{"formula": "Se7TaY3", "sg": "#63", "xc": "MACE-MPA-0 (machine-learned potential)", "remark": "without LO-TO splitting", "highest zone-center phonon [cm-1]": 242}